Calculated properties

[r²SCAN] Y₂Mg₂Cu in Ibam, no. 72: theoretical band gap = 0.00 eV
[r²SCAN] RbAg₃Se₂ in C2/m, no. 12: theoretical band gap = 0.37 eV
[HSE] CaPaBr6 in C2/m: theoretical band gap = 3.22 eV
[HSE] YAgSn in P6₃mc, no. 186: theoretical band gap = 0.00 eV
[HSE] Ba₂ZrTiS₆ in R3̄m, no. 166: theoretical band gap = 0.65 eV
[HSE] LaAcS₄ in Cm, no. 8: theoretical band gap = 2.96 eV
[HSE] Zn₂Sn₃O₈ in C2/m, no. 12: theoretical band gap = 3.13 eV
[HSE] C14H12O8Zn2 in I41/a: theoretical band gap = 6.06 eV